1. GeSi2C2Sn (space group P3m1), +1.8% shear strain between [1-100] and [11-20]: PBEsol (remark: doubtful: the k-mesh, or the interpolation on it, may be too coarse) e-ph coupling constant 0.336
2. SnAuPd<sub>2</sub> (space group Fm-3m): r2SCAN ρ 13.04 g/cm³, average nearest-neighbor distance 2.796 Å, a-axis length 6.457 Å, average of the 8 shortest interatomic distances from the Au site 2.796 Å
3. Pt<sub>9</sub>TiHf<sub>2</sub> (space group P-3m1), -1.5% biaxial strain in the (0001) plane: r2SCAN DOS within ~0.4 eV of E<sub>F</sub> 0.412 states/eV per atom, strain energy E<sub>s</sub> 11.47 meV/atom, half-trace of the in-plane stress tensor (compression negative) -8.054 GPa
4. Ti<sub>3</sub>TaGe<sub>2</sub> (space group I4mm): PBEsol second-order elastic constant C<sub>33</sub> 318.2 GPa, second-order elastic constant C<sub>44</sub> 73.83 GPa, Poisson's ratio (Voigt–Reuss–Hill average) 0.319, longitudinal wave speed c<sub>L</sub> in a polycrystal 5.436 km s⁻¹, aggregate shear-wave velocity V<sub>S</sub> 2.802 km s⁻¹, Θ<sub>D</sub> (elastic) 372.3 K
5. Al<sub>8</sub>La<sub>3</sub>Sr (space group P3m1): HSE06 DOS within ~0.4 eV of E<sub>F</sub> 0.507 states/eV per atom
6. CoMo (space group P4/mmm), on the lattice of MoIr: r2SCAN+SOC magnetic moment 0.81 μB/atom
7. VRh3 (space group Pm-3m): MS1 DOS within ~0.2 eV of E<sub>F</sub> 0.482 states/eV per atom, mean magnitude of the group velocity on the Fermi surface 5.289 10⁵ m/s
8. VRhBa<sub>2</sub>O<sub>6</sub> (space group Fm-3m): rSCAN calculated bandgap 0.52 eV